r2SCAN-D4//ωB97X-D3(BJ) predicts that the pre-reactive complex in the gas-phase reaction of ReF6 with (CH3)2NNH2 forming Re(CH3N(CH3)NH)F5 and HF (doublet) (remark: not checked against measurements; strong spin-orbit coupling is left out) has an enthalpy at 298 K relative to the separated reactants of -79.9 kJ/mol.
HSE06 gives Ti substituting for Al complexed with Zr substituting for Al in aluminum nitride (charge 0, spin 1, about Cs symmetry, nucleus: Al with 4 N at 1.83 to 1.90 Å, 3.23 Å from the atom with the most spin, mean of 2 alike) (remark: the ground state is unsure; the isotropic part lacks core polarization) a principal ²⁷Al hyperfine value (smallest in size) of 13.7 MHz, a principal ²⁷Al hyperfine value (middle in size) of 14.1 MHz and a principal ²⁷Al hyperfine value (largest in size) of 17.2 MHz.